Calculated properties

According to HSE06 ΔSCF on r2SCAN+rVV10 geometries, a Mo atom (bonded to 2 O and 2 Cl, and to O of the surface) of intact adsorbed MoO2Cl2 on (001)-oriented anatase TiO₂ after surface hydroxylation (4.7 × 10¹⁴ terminal OH groups/cm²) (areal coverage of 0.78 per square nanometer) (remark: not checked against measurements; the real surface's full reconstruction is left out; less sure, as electrons probably drifted into a level that the hole pulls down; less sure for a transition metal in a compound) has a core-level Mo 3d5/2 binding-energy shift (relative to Mo bonded to 2 O and 2 Cl in gaseous MoO2Cl2) of -0.92 eV.